Simulation summary

## WO3 (Pm-3m)
PBEsol results
energy relative to the P4/ncc structure: 18.37 meV/atom

## WSe3 (P-421m)
PBE results
remark: doubtful: it includes the strain energy of another functional's geometry
energy relative to the P4/ncc structure: 280.9 meV/atom